Simulation summary

Q: What does r2SCAN+D3(BJ)-ATM give for LaSc3I4Br4 [#8]?
A: The calculated Eg is 0.0 eV.

Q: What does r2SCAN give for the (100) surface of Ga3AlBAs5 [#44] (t_film = 5.8 Å)?
A: The nearest-neighbor distance averaged over all atoms is 2.336 Å, the z_max − z_min of the slab's atomic positions is 4.480 Å and the shortest nearest-neighbor distance is 2.040 Å.

Q: What does r2SCAN give for VNbO4 [#51]?
A: The total magnetic moment per atom is 0.3 μB/atom.

Q: What does PET-OMat-S (machine-learned potential) give for Ca3NiAl3Si2 [P-62m]?
A: The formation energy is -0.5 eV/atom.

Task: estimate the mBEEF result for ordered Cs0.5Rb0.5BrF [#63] (remark: doubtful: it includes the strain energy of another functional's geometry).
Answer: formation energy -2.0 eV/atom

Q: What does PBEsol give for MgYRh [Pnma]?
A: The electronic DOS in a window of about ±0.4 eV centered on the Fermi energy is 0.522 states/eV per atom, the isotropic shear modulus μ (Hill approximation) is 32.75 GPa, the isotropic Young's modulus in the Voigt–Reuss–Hill (VRH) scheme is 87.43 GPa, the Voigt-Reuss-Hill Poisson ratio ν_VRH is 0.335, the aggregate compressional wave velocity VP is 4.700 km s⁻¹ and the polycrystalline transverse sound velocity is 2.342 km s⁻¹.

Q: What does r2SCAN give for a neutral As-on-Fe antisite in SrFeRhAs2 [#119] (supercell of 25 atoms)?
A: The electronic DOS in a window of about ±0.4 eV centered on the Fermi energy is 0.534 states/eV per atom.

Q: What does r2SCAN give for neutral Kr at an interstitial site in Ba3Ga2 [#127] (supercell size: 30 atoms, chemical potential limit: Ba-rich)?
A: The formation enthalpy is 1.5 eV.

Task: estimate the PBEsol result for the (100) surface of BaMgBiH [P4/nmm] (7.1 Å film).
Answer: calculated Eg 0.6 eV

Task: estimate the PBEsol result for Hg2ZnTe3 [#119].
Answer: mean atomic volume 32 Å3/atom

Q: What does HSE06 give for the (100) surface of MgLaNO [Pca21] (5.7 Å film)?
A: The calculated Eg (direct) is 2.417 eV.

Q: What does r2SCAN give for Ti on the Sc site in ScOF [#70] (1 in every 8 substituted)?
A: The calculated widest DOS gap near the Fermi level EF is 3.861 eV and the calculated E_LUMO − E_HOMO is 0.862 eV.